DFT results

Compound  Symmetry  Method  Remark  Magnetic moment per atom [μB per atom]
tetragonal palladium chromium oxide (PdCr₂O₄)  I4₁/amd, no. 141  r²SCAN+U  -  0.57
GdPt2Cd7  Pmmm  r2SCAN  the magnetic order is undecided  0.00
LiLuIn  P-62m  r2SCAN  -  0.00
rhombohedral silver mercury fluoride (AgHgF₃)  R3c, no. 161  r2SCAN  -  0.00
Th3O4NH  I-4m2  r2SCAN  -  0.00
tetragonal MgTi₄Pd₄Al intermetallic  P4/mmm, no. 123  r2SCAN  -  0.00
monoclinic lithium aluminium sulfate  C2, no. 5  HSE06  -  0.00
monoclinic lithium copper iron oxide (LiCuFe₂O₄)  Pm, no. 6  r²SCAN+U  -  0.00
CsCl-type VMn  -  r²SCAN+rVV10  -  0.10
monoclinic NaH₂AsO₄  P2₁/c, no. 14  r²SCAN+rVV10  -  0.00
hexagonal potassium platinum antimonide (KPtSb)  P6₃/mmc, no. 194  r2SCAN  -  0.00
tetragonal calcium iridium aluminum silicide (CaIrAl₄Si₂)  P4/mmm, no. 123  r2SCAN  -  0.00